DFT-r2SCAN predicts that orthorhombic LaCrOS2 (#62) has a highest phonon frequency ω_max of 581 1/cm, a maximum ω_LO(Γ) of 581 1/cm, a mean vibrational frequency of 253 1/cm, a first-moment Debye temperature of 485 K, a largest gap in the vibrational density of states (VDOS) of 32 1/cm and a ZPE of 47.0 meV per atom.
r²SCAN and HSE06 predicts that tetragonal AgBiPdF6 (#102) (remark: has imaginary modes) has a clamped-ion dielectric permittivity ε(∞) of 2.90, a refractive index of 1.70, an optical birefringence of 0.052, a reflectivity below the band gap of 0.068, an electronic polarizability volume of 13.7 Å³ per formula unit and a highest polar LO phonon frequency of 464 1/cm.
DFT-r2SCAN predicts that orthorhombic Ti4N3 (#65) has a superconducting gap Δ of 0.23 meV, a relative spread of SC gap values of 85 %, a superconducting London penetration depth of 58 nm, a ξ of 230 nm, a phonon-enhanced Sommerfeld coefficient of 12 mJ/(K² mol of formula units) and a density of states at the Fermi level for both spins of 0.52 per eV per atom.
HSE06+SOC gives trigonal BaAlSiH (#156) an equilibrium electron-hole pair density of the undoped crystal at 600 K of 1.3e+15 cm⁻³ and an equilibrium electron-hole pair density of the undoped crystal at 900 K of 1.1e+17 cm⁻³.